Computed values

When the initial uptake of RuO4 with no inhibitor on pristine Ru(0001) against a methylated amorphous SiO2 model of SiOCH bearing 2.8 Si-CH3 and 1.4 OH groups per nm² (p_precursor = 10 Pa) is calculated with transition-state theory on optB88-vdW//r2SCAN+rVV10 (no better than guessing on published processes) (remark: r2SCAN+rVV10 missed its lab check on sticking probabilities; first steps on ideal surfaces, not a film's selectivity; one patch of a glass that a learned potential made; the slab may have a lower form; this approach missed its lab check on selectivity; uptake on Ru(0001) may be too high; uptake on SiOCH may be too low), the log10 uptake rate on Ru(0001) minus log10 uptake rate on SiOCH at 150 °C is 12.0, the log10 uptake rate on Ru(0001) minus log10 uptake rate on SiOCH at 250 °C is 10.5 and the log10 uptake rate on Ru(0001) minus log10 uptake rate on SiOCH at 350 °C is 9.5.